Task: estimate the r2SCAN+rVV10 result for SF4 on α-cristobalite SiO2(101) with 4.9 single silanols per nm² (non-dissociative adsorption, θ = 0.61 nm⁻²).
Answer: shortest O-H···F hydrogen bond length, from surface H to acceptor F 1.80 Å and maximum change in S–F bond length upon adsorption 0.135 Å

Q: What does RPBE//rev-vdW-DF2 give for the N-transfer step from adsorbed N2O to the Ir(111) surface, N2O* → NO* + N*?
A: The transition-state energy referenced to the vapor-phase reactant is 0.59 eV.